β-gallium oxide, substitutional Ca impurity at the Ga site (Ca<sub>Ga</sub>), charge 0, spin 1/2, on the Ga site with 6 O at a mean 2.00 Å, about C1 symmetry, nucleus: Ga with 6 O at 1.94 to 2.08 Å, 4.41 Å from the atom with the most spin | DD-PBE0 on HSE06 geometries (remark: the isotropic part lacks core polarization) | A<sub>iso</sub>(⁶⁹Ga): -7.68 MHz | axial hyperfine coupling constant b of ⁶⁹Ga (with A∥ = a + 2b): 0.68 MHz
wurtzite gallium nitride (No. 186), substitutional Sc impurity at the Ga site paired with a N self-interstitial (Sc<sub>Ga</sub>–N<sub>i</sub>), charge 0, spin 1/2, about C1 symmetry, nucleus: Ga with 4 N at 1.91 to 1.96 Å, 4.39 Å from the atom with the most spin | r²SCAN on HSE06 geometries (remark: the isotropic part lacks core polarization; in a test radical the isotropic part was over 25% off the all-electron value) | A<sub>iso</sub>(⁶⁹Ga): 13.9 MHz | axial hyperfine coupling constant b of ⁶⁹Ga (with A∥ = a + 2b): 1.65 MHz